Calculated properties

Ca₂ZrSnO₆ (No. 146) was studied in r2SCAN, where its heat of formation equals -3.03 eV atom⁻¹.

LuPtIn (No. 189) was studied in r2SCAN, where its average Bader charge of Lu equals 1.70 e, its average Bader charge of Pt equals -1.83 e and its average Bader charge of In equals 0.13 e.

Within r2SCAN, SrPtAl (No. 198) is found to have a wavelength of the dip in reflectivity of 410 nm and a reflectance at the dip minimum of 40 %.

FrAuSe₂ (No. 127) was studied in r²SCAN+rVV10, where its nearest-neighbour Au–Se distance equals 2.49 Å and its nearest-neighbour Fr–Se distance equals 3.74 Å.